| Crystal | System | Theory | Remark | Result |
|---|---|---|---|---|
| amorphous SiO2 of low density | one He atom, at one cell's bottleneck, centred 2.83 Å from the nearest atom of the undisturbed glass, closest contact He to O 2.85 Å, at the transition state | r²SCAN+rVV10 | the glass is a bond-switching model; what the saddle joins is unconfirmed | harmonic wavenumber of the guest with the glass held still (highest mode) 150 cm-1 |
| amorphous Si4O5N2 | one N2 molecule, at one cell's lowest site, centred 2.83 Å from the nearest atom of the undisturbed glass, closest contact N to O 2.75 Å, at rest | r²SCAN+rVV10 | a learned potential made the glass | harmonic wavenumber of the guest with the glass held still (highest mode) 2490 cm-1; harmonic wavenumber of the guest with the glass held still (2nd highest mode) 190 cm-1; harmonic wavenumber of the guest with the glass held still (3rd highest mode) 180 cm-1; harmonic wavenumber of the guest with the glass held still (4th highest mode) 120 cm-1; harmonic wavenumber of the guest with the glass held still (5th highest mode) 110 cm-1; harmonic wavenumber of the guest with the glass held still (6th highest mode) 80 cm-1 |
| amorphous organosilicate dielectric (SiCOH) averaging 0.33 methyl groups per silicon atom (simulated as Si30C10O55H30) | one Ne atom, at one cell's lowest site, centred 2.57 Å from the nearest atom of the undisturbed glass, closest contact Ne to H 2.65 Å, at rest | r²SCAN+rVV10 | the glass is a bond-switching model | harmonic wavenumber of the guest with the glass held still (highest mode) 80 cm-1; harmonic wavenumber of the guest with the glass held still (2nd highest mode) 70 cm-1; harmonic wavenumber of the guest with the glass held still (3rd highest mode) 40 cm-1 |
| amorphous Si40C44H60 (SiC:H, [H] = 42 at.%) | one CH4 molecule, at one cell's bottleneck, in a ring of 10 Si and 10 C atoms, centred 1.29 Å from the nearest atom of the undisturbed glass, closest contact H to H 1.69 Å, at the transition state | r²SCAN+rVV10 | the glass is a bond-switching model | harmonic wavenumber of the guest with the glass held still (highest mode) 3260 cm-1; harmonic wavenumber of the guest with the glass held still (2nd highest mode) 3200 cm-1; harmonic wavenumber of the guest with the glass held still (3rd highest mode) 3180 cm-1; harmonic wavenumber of the guest with the glass held still (4th highest mode) 3040 cm-1; harmonic wavenumber of the guest with the glass held still (5th highest mode) 1560 cm-1; harmonic wavenumber of the guest with the glass held still (6th highest mode) 1540 cm-1 |
| porous organosilicate glass (SiCOH) with two methyl groups to three Si (modelled as Si27C18O45H54) | one NH3 molecule, at one cell's bottleneck, centred 1.95 Å from the nearest atom of the undisturbed glass, closest contact H to H 2.35 Å, at the transition state | r²SCAN+rVV10 | the glass is a bond-switching model; what the saddle joins is unconfirmed; one of the path's saddles is unconfirmed, so the barrier may be too low; a lower path may be missing | harmonic wavenumber of the guest with the glass held still (7th highest mode) 220 cm-1; harmonic wavenumber of the guest with the glass held still (8th highest mode) 140 cm-1; harmonic wavenumber of the guest with the glass held still (9th highest mode) 120 cm-1; harmonic wavenumber of the guest with the glass held still (10th highest mode) 80 cm-1; harmonic wavenumber of the guest with the glass held still (11th highest mode) 70 cm-1 |
| amorphous Si40O40N18C10H14 cell representing SiOCN with 11 at.% H | one NO molecule, at one cell's bottleneck, in a ring of 8 Si, 1 C, 2 N and 5 O atoms, centred 2.2 Å from the nearest atom of the undisturbed glass, closest contact O to H 2.24 Å, at the transition state | r²SCAN+rVV10 | the glass is a bond-switching model; the search can miss sites where the gas takes an electron or reacts; the top is approximate, as no saddle converged | harmonic wavenumber of the guest with the glass held still (highest mode) 1950 cm-1; harmonic wavenumber of the guest with the glass held still (2nd highest mode) 220 cm-1; harmonic wavenumber of the guest with the glass held still (3rd highest mode) 190 cm-1; harmonic wavenumber of the guest with the glass held still (4th highest mode) 180 cm-1; harmonic wavenumber of the guest with the glass held still (5th highest mode) 150 cm-1 |
| amorphous Al2SiO5 network | one He atom, at one cell's lowest site, centred 2.63 Å from the nearest atom of the undisturbed glass, closest contact He to O 2.65 Å, at rest | r²SCAN+rVV10 | a learned potential made the glass | harmonic wavenumber of the guest with the glass held still (highest mode) 250 cm-1; harmonic wavenumber of the guest with the glass held still (2nd highest mode) 120 cm-1; harmonic wavenumber of the guest with the glass held still (3rd highest mode) 60 cm-1 |
| carbon-doped oxide (SiCOH) with one CH3 per Si (amorphous Si22C22O33H66 model) | one HCl molecule, at one cell's bottleneck, centred 1.44 Å from the nearest atom of the undisturbed glass, closest contact H to O 1.96 Å, at the transition state | r²SCAN+rVV10 | the glass is a bond-switching model; a lower path may be missing; the top is approximate, as no saddle converged | harmonic wavenumber of the guest with the glass held still (highest mode) 2650 cm-1; harmonic wavenumber of the guest with the glass held still (2nd highest mode) 530 cm-1; harmonic wavenumber of the guest with the glass held still (3rd highest mode) 440 cm-1; harmonic wavenumber of the guest with the glass held still (4th highest mode) 130 cm-1; harmonic wavenumber of the guest with the glass held still (5th highest mode) 100 cm-1 |
| Si32C16O48H32 supercell representing OSG (SiCOH) with one CH2 bridge per three oxygen bridges | one Xe atom, at one cell's bottleneck, in a ring of 11 Si, 3 C and 8 O atoms, centred 1.23 Å from the nearest atom of the undisturbed glass, closest contact Xe to H 2.44 Å, at the transition state | r²SCAN+rVV10 | the glass is a bond-switching model | harmonic wavenumber of the guest with the glass held still (highest mode) 130 cm-1; harmonic wavenumber of the guest with the glass held still (2nd highest mode) 100 cm-1 |
| hydrogenated amorphous carbon (a-C:H) with 36% H (modelled as C96H54) | one Kr atom, at one cell's lowest site, centred 2.38 Å from the nearest atom of the undisturbed glass, closest contact Kr to H 2.60 Å, at rest | r²SCAN+rVV10 | the glass is a bond-switching model | harmonic wavenumber of the guest with the glass held still (highest mode) 120 cm-1; harmonic wavenumber of the guest with the glass held still (2nd highest mode) 90 cm-1; harmonic wavenumber of the guest with the glass held still (3rd highest mode) 40 cm-1 |
| phosphosilicate glass with one P to eight Si (modelled as Si32P4O74) | one CO2 molecule, at one cell's bottleneck, in a ring of 10 Si and 10 O atoms, centred 2.09 Å from the nearest atom of the undisturbed glass, closest contact C to O 2.52 Å, at the transition state | r²SCAN+rVV10 | the glass is a bond-switching model | harmonic wavenumber of the guest with the glass held still (highest mode) 2430 cm-1; harmonic wavenumber of the guest with the glass held still (2nd highest mode) 1360 cm-1; harmonic wavenumber of the guest with the glass held still (3rd highest mode) 640 cm-1; harmonic wavenumber of the guest with the glass held still (4th highest mode) 600 cm-1; harmonic wavenumber of the guest with the glass held still (5th highest mode) 270 cm-1; harmonic wavenumber of the guest with the glass held still (6th highest mode) 210 cm-1 |
| borophosphosilicate glass with a 3:2:14 molar ratio of boron to phosphorus to silicon (model composition Si28B6P4O75) | one NH3 molecule, at one cell's lowest site, centred 2.04 Å from the nearest atom of the undisturbed glass, closest contact N to B 1.61 Å, at rest | r²SCAN+rVV10 | the glass is a bond-switching model | harmonic wavenumber of the guest with the glass held still (highest mode) 3490 cm-1; harmonic wavenumber of the guest with the glass held still (2nd highest mode) 3410 cm-1; harmonic wavenumber of the guest with the glass held still (3rd highest mode) 3230 cm-1; harmonic wavenumber of the guest with the glass held still (4th highest mode) 1650 cm-1; harmonic wavenumber of the guest with the glass held still (5th highest mode) 1600 cm-1; harmonic wavenumber of the guest with the glass held still (6th highest mode) 1370 cm-1 |